Calculated properties

hybrid DFT (HSE06) gives substitutional cobalt in diamond-cubic germanium (at the measured lattice, charge -1, spin 1, about C3v symmetry, nucleus: Ge with 4 Ge at 2.44 to 2.46 Å, 3.99 Å from the atom with the most spin, mean of 3 alike) (remark: sensitive to the k-mesh) a Voronoi spin population of the atom of -0.013 electrons and an atomic p spin population ρ_p (PAW sphere) of -0.011 electrons.

r²SCAN on HSE06 geometries gives substitutional cobalt on the aluminum site in w-aluminium nitride (charge -2, spin 1, about C1 symmetry, nucleus: N with 3 Al at 1.81 to 1.82 Å and 1 Co at 2.11 Å, 2.11 Å from the atom with the most spin) a Voronoi spin population of the atom of 0.012 electrons.

r²SCAN on HSE06 geometries predicts that C on P's site next to P on In's site in zinc-blende InP [F-43m] (charge 0, spin 1/2, about Cs symmetry, nucleus: P with 1 C at 1.79 Å and 2 P at 2.37 to 2.38 Å, part of the defect, 2.6 Å from the atom with the most spin) has a Voronoi spin population of the atom of 0.167 electrons.

DD-PBE0 on HSE06 geometries predicts that a defect pair of substitutional yttrium on the hafnium site and an interstitial hydrogen atom in zircon-type hafnium orthosilicate (charge -1, spin 1/2, about C1 symmetry, nucleus: Hf with 8 O at 2.09 to 2.33 Å, 4.07 Å from the atom with the most spin) (remark: this charge is never the stable one) has a Voronoi spin population of the atom of 0.010 electrons.

hybrid DFT (HSE06) predicts that a defect pair of substitutional magnesium on the silicon site and substitutional oxygen on the carbon site in 4H-carborundum (4H polytype, charge +1, spin 1/2, on the hexagonal site of C and the quasi-cubic site of Si, about C1 symmetry, nucleus: Si with 4 C at 1.86 to 1.90 Å, 1.86 Å from the atom with the most spin) has a Voronoi spin population of the atom of 0.007 electrons, a net s-electron spin within the atom's projector augmented-wave sphere of -0.003 electrons, an atomic p spin population ρ_p (PAW sphere) of -0.005 electrons and a d-orbital spin population in the atom's PAW sphere of 0.010 electrons.

PBEsol on HSE06 geometries gives Pd on Ga's site in zinc-blende GaAs [F-43m] (charge 0, spin 3/2, about Td symmetry, nucleus: Pd with 4 As at 2.45 to 2.46 Å, part of the defect and with the most spin) (remark: the ground state is unsure) a Voronoi spin population of the atom of 0.743 electrons.

PBEsol on HSE06 geometries predicts that Mg on Hf's site next to W on Hf's site in monoclinic HfO2 [P21/c] (charge +1, spin 1/2, about C1 symmetry, nucleus: W with 7 O at 1.80 to 2.24 Å, part of the defect, 3.7 Å from the atom with the most spin) (remark: this charge is never the stable one) has a Voronoi spin population of the atom of -0.002 electrons.

r²SCAN on HSE06 geometries predicts that Al on Zr's site next to Ta on Hf's site in HfZrO4 [Pc] (polar orthorhombic phase, Hf and Zr in alternate (001) planes, charge -1, spin 1/2, about C1 symmetry, nucleus: Ta with 7 O at 2.01 to 2.29 Å, part of the defect and with the most spin) has a Voronoi spin population of the atom of 0.640 electrons.

DD-PBE0 on HSE06 geometries predicts that a defect pair of substitutional tellurium and an interstitial oxygen atom in diamond cubic elemental silicon [Fd-3m] (charge +1, spin 1/2, about Cs symmetry, nucleus: Si with 4 Si at 2.35 to 2.36 Å, 5.75 Å from the atom with the most spin, mean of 2 alike, the lower in isotropic coupling's size of 2 such) (remark: probably depends on the cell's size) has a Voronoi spin population of the atom of 0.008 electrons.

r²SCAN on HSE06 geometries gives Ge on La's site next to interstitial O in hexagonal La2O3 [P-3m1] (charge 0, spin 1/2, about C1 symmetry, nucleus: La with 7 O at 2.37 to 2.67 Å, 2.63 Å from the atom with the most spin) (remark: this charge is never the stable one) a Voronoi spin population of the atom of -0.002 electrons.

DD-PBE0 on HSE06 geometries predicts that a defect pair of substitutional fluorine on the nitrogen site and substitutional iron on the gallium site in wurtzite gallium(III) nitride (charge +1, spin 2, about Cs symmetry, nucleus: Fe with 3 N at 1.94 to 1.95 Å, part of the defect and with the most spin) has a Voronoi spin population of the atom of 3.598 electrons.

hybrid DFT (HSE06) predicts that a defect pair of substitutional lanthanum on the zirconium site and substitutional tantalum on the zirconium site in baddeleyite (zirconium oxide) (charge +1, spin 1/2, about C1 symmetry, nucleus: Ta with 7 O at 1.90 to 2.33 Å, part of the defect, 2.12 Å from the atom with the most spin) (remark: a lower, rearranged state exists) has a Voronoi spin population of the atom of -0.021 electrons, a net s-electron spin within the atom's projector augmented-wave sphere of -0.018 electrons, a d-orbital spin population in the atom's PAW sphere of -0.022 electrons and a f-projected spin magnetization within the atom's PAW sphere of 0.001 electrons.

PBEsol on HSE06 geometries gives a defect pair of substitutional lanthanum on the aluminum site and interstitial oxygen in corundum (aluminium oxide) (charge -1, spin 1/2, about C1 symmetry, nucleus: La with 10 O at 2.16 to 2.97 Å, part of the defect, 2.44 Å from the atom with the most spin) (remark: this charge is never the stable one) a Voronoi spin population of the atom of 0.007 electrons.

PBEsol on HSE06 geometries gives a defect pair of substitutional aluminum on the silicon site and substitutional phosphorus on the silicon site in disilicon dinitride oxide (Si2N2O) [Cmc2_1] (charge +1, spin 1/2, about C1 symmetry, nucleus: Si with 1 O at 1.62 Å and 3 N at 1.70 to 1.76 Å, 1.76 Å from the atom with the most spin) a Voronoi spin population of the atom of 0.001 electrons.

hybrid DFT (HSE06) gives a defect pair of a silicon antisite on the nitrogen site and substitutional titanium on the silicon site in β-trisilicon tetranitride [P6_3/m] (charge +2, spin 3/2, on the N site with 3 Si at a mean 1.74 Å, about Cs symmetry, nucleus: Si with 4 N at 1.73 to 1.75 Å, 4.14 Å from the atom with the most spin, mean of 2 alike) (remark: the ground state is unsure) a Voronoi spin population of the atom of 0.007 electrons, a net s-electron spin within the atom's projector augmented-wave sphere of 0.002 electrons, an atomic p spin population ρ_p (PAW sphere) of 0.003 electrons and a d-orbital spin population in the atom's PAW sphere of 0.001 electrons.

hybrid DFT (HSE06) gives a defect pair of substitutional aluminum on the gallium site and substitutional iron on the gallium site in monoclinic gallia (charge +1, spin 2, on the Ga site with 6 O at a mean 2.00 Å and the Ga site with 6 O at a mean 2.00 Å, about C1 symmetry, nucleus: Fe with 6 O at 1.86 to 2.18 Å, part of the defect and with the most spin) (remark: the ground state is unsure) a Voronoi spin population of the atom of 3.645 electrons, a net s-electron spin within the atom's projector augmented-wave sphere of 0.018 electrons, an atomic p spin population ρ_p (PAW sphere) of 0.028 electrons and a d-orbital spin population in the atom's PAW sphere of 3.573 electrons.

hybrid DFT (HSE06) predicts that a defect pair of substitutional cadmium on the gallium site and substitutional cadmium on the gallium site in 3C-gallium(III) phosphide (charge -1, spin 1/2, about C2v symmetry, nucleus: Cd with 4 P at 2.48 to 2.52 Å, part of the defect, 2.52 Å from the atom with the most spin, mean of 2 alike) has a Voronoi spin population of the atom of 0.038 electrons, a net s-electron spin within the atom's projector augmented-wave sphere of -0.005 electrons, an atomic p spin population ρ_p (PAW sphere) of 0.019 electrons, a d-orbital spin population in the atom's PAW sphere of 0.017 electrons and a f-projected spin magnetization within the atom's PAW sphere of 0.001 electrons.

r²SCAN on HSE06 geometries predicts that interstitial Mn in zinc-blende SiGe [F-43m] (an ordered alloy, charge +1, spin 2, about C3v symmetry, nucleus: Ge with 4 Si at 2.39 to 2.40 Å, 4.9 Å from the atom with the most spin, mean of 3 alike) has a Voronoi spin population of the atom of 0.018 electrons.

r²SCAN on HSE06 geometries predicts that Hg on Sn's site in rutile SnO2 [P42/mnm] (charge +1, spin 1/2, about C2h symmetry, nucleus: Sn with 6 O at 2.04 to 2.13 Å, 3.88 Å from the atom with the most spin, mean of 2 alike) has a Voronoi spin population of the atom of 0.000 electrons.

DD-PBE0 on HSE06 geometries predicts that a defect pair of substitutional fluorine on the oxygen site and an oxygen vacancy in zirconium orthosilicate (ZrSiO4) [I4_1/amd] (charge 0, spin 1/2, about Cs symmetry, nucleus: Zr with 6 O at 2.11 to 2.27 Å and 1 F at 2.28 Å, 3.07 Å from the atom with the most spin) (remark: this charge is never the stable one) has a Voronoi spin population of the atom of 0.234 electrons.

hybrid DFT (HSE06) predicts that a defect pair of substitutional hafnium on the silicon site and an interstitial lithium atom in alpha-quartz silicon dioxide (charge 0, spin 1/2, about C2 symmetry, nucleus: Hf with 4 O at 1.94 to 2.05 Å, part of the defect and with the most spin) (remark: this charge is never the stable one) has a Voronoi spin population of the atom of 0.607 electrons, a net s-electron spin within the atom's projector augmented-wave sphere of 0.022 electrons, an atomic p spin population ρ_p (PAW sphere) of 0.001 electrons and a d-orbital spin population in the atom's PAW sphere of 0.408 electrons.

PBEsol on HSE06 geometries gives a vacancy of Y next to interstitial H in cubic Y2O3 [Ia-3] (charge -1, spin 1/2, on the Y site with 6 O at a mean 2.28 Å, about C1 symmetry, nucleus: Y with 6 O at 2.21 to 2.35 Å, 2.34 Å from the atom with the most spin) (remark: this charge is never the stable one) a Voronoi spin population of the atom of -0.008 electrons.

r²SCAN on HSE06 geometries predicts that substitutional ruthenium on the titanium site in antiferrodistortive strontium titanium oxide (charge +2, spin 1, about C1 symmetry, nucleus: O with 1 Ru at 1.87 Å, 1 Ti at 2.12 Å and 3 Sr at 2.71 to 2.81 Å, 1.87 Å from the atom with the most spin) (remark: some of the distortion may be the host's own) has a Voronoi spin population of the atom of 0.087 electrons.